DFT results

Crystal	Space group	Theory	Electron λ_mfp (300 K, r2SCAN) [nm]
BeMgSi	P63/mmc, #194	phonons alone in r2SCAN, at 300 K	14.8
NiBa2Si3	P-62m, #189	phonons alone in r2SCAN, at 300 K	5.1
PaIr3	Pm-3m	phonons alone in r2SCAN, at 300 K	22.1
NaCa4	P63/mmc	phonons alone in r2SCAN, at 300 K	20.8
LaRu2SiP	I4mm	phonons alone in r2SCAN, at 300 K	6.8
OsNb3	Fm-3m, #225	phonons alone in r2SCAN, at 300 K	14.6
NbZn2Ga	P42/mmc	phonons alone in r2SCAN, at 300 K	25.2
Sn2InLa	P4/mmm, #123	phonons alone in r2SCAN, at 300 K	7.2
RhYSi3	I4mm, #107	phonons alone in r2SCAN, at 300 K	7.1
Rh9ThY2H3	P-3m1, #164	phonons alone in r2SCAN, at 300 K	4.2
fluorite-type platinum dialuminide	-	phonons alone in r2SCAN, at 300 K	13.2
Cu4Sr3K	P-6m2, #187	phonons alone in r2SCAN, at 300 K	20.2
Ag6BaAs2	P4/mmm, #123	phonons alone in r2SCAN, at 300 K	6.8
In2Mg2Sr	I4/mmm, #139	phonons alone in r2SCAN, at 300 K	8.7
CuIrLi2	P-6m2, #187	phonons alone in r2SCAN, at 300 K	8.5
SnIrLi2	F-43m, #216	phonons alone in r2SCAN, at 300 K	11.3
V4TiB4P3	P3m1, #156	phonons alone in r2SCAN, at 300 K	10.9
NbInS2	P-6m2, #187	phonons alone in r2SCAN, at 300 K	5.4
Ti2KCO2	P-3m1, #164	phonons alone in r2SCAN, at 300 K	5.6
ReWTa2	Fm-3m, #225	phonons alone in r2SCAN, at 300 K	21.4
LiMg4In	Amm2	phonons alone in r2SCAN, at 300 K	17.5
PdLi4H4	I4/mmm, #139	phonons alone in r2SCAN, at 300 K	39.1
AlNa4Ge	P4/nmm, #129	phonons alone in r2SCAN, at 300 K	25.3
InHgMgY	F-43m, #216	phonons alone in r2SCAN, at 300 K	9.7